Computed values

Task: estimate the HSE06 result for Si→C substitution at the CoSi2/Si(111) interface (type B) (1.95×10¹⁴ per cm²) (remark: another sort of site lies lower; a nearly equal site gives another shift; a lone dopant may differ; an idealized interface; the same calculation in r2SCAN failed its lab check).
Answer: electron barrier 0.63 eV and hole barrier 0.53 eV

Q: What does r2SCAN+rVV10 give for a film of rhombohedral RbHoO2(10-14) on C-type Lu2O3(110)?
A: The work of separation is 1.43 J/m², the shortest distance across is 2.17 Å and the interface dipole is -1.44 eV.

Q: What does r²SCAN give for the Cd2SeTe(001)–Al interface?
A: The interface energy is 0.67 J/m².

Q: What does a dielectric-dependent hybrid with spin–orbit coupling give for LaInO3/BiScO3 on BiScO3(001) (remark: this method failed a lab check: barrier for electrons)?
A: The electron barrier from the first layer into the second is -0.802 eV.